We ran r²SCAN+rVV10 on the ligand transfer O* + SOCl2 → O-SOCl* + Cl*, which hands Cl to a top La atom (originally bonded to 6 O) on bare hexagonal La2O3(0001) (1.20 nm² cell) (remark: not checked against measurements; the ligand ends on another atom) and found that its reaction energy (from the separated reactants to the product, at the best site found) is -3.06 eV. We ran transition-state theory on r²SCAN+rVV10 on one HF molecule in amorphous SiO_x (x = 1.5) in a supercell of composition Si$_{44}$O$_{66}$ (at one cell's bottleneck, in a ring of 14 Si and 12 O atoms, centred 3.04 Å from the nearest atom of the undisturbed glass, closest contact H to O 2.68 Å) (remark: not checked against measurements; the glass is a bond-switching model; may hold only below about 10^2 Pa; a lower path may be missing; uncertain by an order of magnitude or more; a real film may be far more permeable) and found that its log10 of the permeability in mol/(m s Pa) (that cell's, dilute gas, 25 °C) is -8.8.